First-principles data

* α-quartz SiO2(0001) with 9.7 F per nm², etch step (*O)2SiF2 + CH3F(g) → (*O)SiF3 + *OCH3 (CH3F breaking the Si-O back bond), 1.44 nm² cell: transition-state theory on r2SCAN+rVV10 (remark: this method missed its lab check on barriers) log10 of the reaction rate per free site in s⁻¹ from the gas phase at 1 Torr and 25 °C -40.3, log10 of the reaction rate per free site in s⁻¹ from the gas phase at 1 Torr and 250 °C -22.4, log10 of the reaction rate per free site in s⁻¹ from the gas phase at 1 Torr and 600 °C -12.7, log10 of the forward rate constant (s⁻¹) at 25 °C, starting from the adsorbed reactant -33.8, log10 of the forward rate constant (s⁻¹) at 250 °C, starting from the adsorbed reactant -14.7
* Si(100)-(2×1), with one F on each dimer atom, etch step (*O)(*Si)(*SiF)SiF + HF(g) → (*Si)(*SiF)SiF2···*OH (HF adding across the Si-O back bond; O inserted in one of its back bonds), 1.18 nm² cell: transition-state theory on HSE06-D3(BJ)//r2SCAN+rVV10 with a CCSD(T) cluster correction (remark: r2SCAN+rVV10 missed its lab check on barriers) log10 of the reaction rate per free site in s⁻¹ from the gas phase at 1 Torr and 25 °C -14.0, log10 of the reaction rate per free site in s⁻¹ from the gas phase at 1 Torr and 250 °C -6.9, log10 of the reaction rate per free site in s⁻¹ from the gas phase at 1 Torr and 600 °C -3.0, log10 of the forward rate constant (s⁻¹) at 25 °C, starting from the adsorbed reactant -9.9, log10 of the forward rate constant (s⁻¹) at 250 °C, starting from the adsorbed reactant -0.6, log10 of the forward rate constant (s⁻¹) at 600 °C, starting from the adsorbed reactant 4.3
* Si0.5Ge0.5(100)-(2×1), with one H on each dimer atom, etch step (*Si)2(*SiH)GeH + HF(g) → (*Si)(*SiH)GeHF + *SiH (HF breaking the Ge-Si back bond), at a site where one Ge atom starts bonded to H at 1.54, Si at 2.40, Si at 2.41, Si at 2.44 Å, 1.22 nm² cell: transition-state theory on HSE06-D3(BJ)//r2SCAN+rVV10 (remark: r2SCAN+rVV10 missed its lab check on barriers; a lower path may exist; one random arrangement of the alloy) log10 of the reaction rate per free site (s⁻¹) from the gas at 1 Torr and 25 °C -25.5, log10 of the reaction rate per free site (s⁻¹) from the gas at 1 Torr and 250 °C -13.2, log10 of the reaction rate per free site (s⁻¹) from the gas at 1 Torr and 600 °C -6.5, base-10 logarithm of the forward rate constant in s⁻¹ at 25 °C, with the adsorbed state as the initial state -19.3, base-10 logarithm of the forward rate constant in s⁻¹ at 250 °C, with the adsorbed state as the initial state -5.9